DFT results

Task: estimate the DFT (r2SCAN) result for Ga substituting for Zn in HfPd9Zn2 (P4/mmm) (1 in 4).
Answer: a-axis lattice constant 3.927 angstrom, cell parameter along the c axis 11.68 angstrom, mean dopant-site bond length (CN = 12) 2.757 angstrom and ΔV_atom/V_atom 0.137 %

Q: What does PET-MAD-S 1.6 (machine-learned potential) give for orthorhombic Hf₅ZrSi₃ (hafnium zirconium silicide) (Amm2)?
A: The volume per atom is 19.0 Å^3/atom.

Q: What does N12 give for orthorhombic MnNiGe (remark: doubtful: it includes the strain energy of another functional's geometry)?
A: The ΔEf is -0.39 eV per atom.

Task: estimate the DFT (r2SCAN) result for the neutral Ir vacancy (V_Ir) in rhombohedral La₂Ir₃Ga intermetallic (R3̄m) (supercell of 24 atoms).
Answer: average DOS within approximately ±0.4 eV of the Fermi level 0.519 states/eV per atom

Q: What does HSE03+SOC give for the (0001) face of trigonal Rh₂Pt intermetallic (P3̄m1) (19.9-Å-thick slab)?
A: The electron work function is 5.15 eV.

Q: What does DFT (r2SCAN) give for the (010) face of monoclinic IrCo₅ intermetallic (Cm) (5.1-Å-thick slab)?
A: The electron work function is 4.61 eV.

Task: estimate the hybrid DFT (HSE06) result for Bi replacing Sb (Bi_Sb) in orthorhombic CaPtSb (calcium platinum antimonide) (Pnma) (1-in-8 replacement).
Answer: average DOS within approximately ±0.4 eV of the Fermi level 0.319 states/eV per atom

Q: What does r2SCAN+rVV10 give for N substituting for O (next to 1 P) in H2MnPO5 (C2/c) (1 in 20) (remark: not the ground state)?
A: The cell spin magnetic moment is 15 μB and the largest single-site spin moment (m_max) is 3.440 μB.

Q: What does optPBE-vdW give for the (101̄0) face of trigonal La₃As₂S (P3̄m1) (11.1-Å-thick slab)?
A: The electron work function is 3.62 eV.

Q: What does r2SCAN+rVV10 give for rhombohedral Li₂AgInCl₆ (lithium silver indium chloride) (R3)?
A: The calculated largest Eg near the Fermi energy is 2.756 eV and the calculated E_LUMO − E_HOMO is 2.756 eV.

Task: estimate the MS-B86bl result for monoclinic Hg₂ZnCdS₄ (mercury zinc cadmium sulfide) (Cm).
Answer: volume per atom 24.7 Å^3/atom

Task: estimate the hybrid DFT (HSE06) result for tetragonal La₂O (lanthanum oxide) (P4/mmm).
Answer: average DOS within approximately ±0.4 eV of the Fermi level 0.761 states/eV per atom

Task: estimate the DFT (r2SCAN) result for hexagonal Sc₄GeC₂Bi (P6̄m2).
Answer: a-axis lattice constant 3.403 angstrom and cell parameter along the c axis 14.22 angstrom

Task: estimate the DFT (r2SCAN) result for monoclinic Mg₂Ga₂Al₃ intermetallic (C2/m).
Answer: volume per atom 18.2 Å^3/atom

Q: What does DFT (r2SCAN) give for Si substituting for B (site 4 of 5) in In2B5N7 (Cm) (1 in 15)?
A: The largest single-site spin moment (m_max) is 0.098 μB.

Q: What does PBEsol+U give for tetragonal LiZnCdGaSe₄ (I4̄)?
A: The volume per atom is 23.8 Å^3/atom.

Q: What does DFT (r2SCAN) give for the (001) face of orthorhombic Ir₅Al₆ intermetallic (Immm) (19.0-Å-thick slab)?
A: The surface energy per unit area is 1.89 J/m^2.

Q: What does DFT (r2SCAN) give for Hg replacing Zn (Hg_Zn) in stannite Cu₂ZnSiTe₄ (I4̄2m) (1-in-4 replacement)?
A: The a-axis lattice constant is 6.024 angstrom, the cell parameter along the c axis is 11.88 angstrom, the mean dopant-site bond length (CN = 4) is 2.817 angstrom and the ΔV_atom/V_atom is 1.370 %.

Q: What does HSE12s give for the (112̄0) face of rhombohedral AuCrTe₂ (gold chromium telluride) (R3̄m) (7.9-Å-thick slab)?
A: The magnetic moment per atom is 0.75 μ_B/atom.

Q: What does hybrid DFT (HSE06) give for Mn replacing Co (Mn_Co) (site 5 of 7) in trigonal Co₇Ni₂Cu intermetallic (P3m1) (doped with 14.3% manganese) (remark: doubtful: the cell isn't fully relaxed)?
A: The average DOS within approximately ±0.4 eV of the Fermi level is 0.395 states/eV per atom, the DOS spin polarization near EF is -42.15 %, the cell spin magnetic moment is 17.12 μB and the largest single-site spin moment (m_max) is 3.839 μB.

Task: estimate the DFT-PBEsol result for a slab cut parallel to the (101̄0) plane of Mg₃RhCu₂In₃ intermetallic (thickness ≈ 13 Å, indices referred to the ordered cell).
Answer: calculated VBM–CBM gap 0.00 eV

Task: estimate the DFT (r2SCAN) result for the (110) face of monoclinic CsMoO₃ (cesium molybdenum oxide) (P2₁/m) (8.0-Å-thick slab).
Answer: valence band maximum below the vacuum level 3.67 eV

Task: estimate the DFT (r2SCAN) result for rhombohedral RuNi₄Si₁₀ (ruthenium nickel silicide) (R3̄m).
Answer: average DOS within approximately ±0.4 eV of the Fermi level 0.240 states/eV per atom

Q: What does DFT-PBEsol give for orthorhombic CaMg₂CdTeSe₃ (Immm)?
A: The average bond length from Te to its 6 closest atoms is 2.922 angstrom.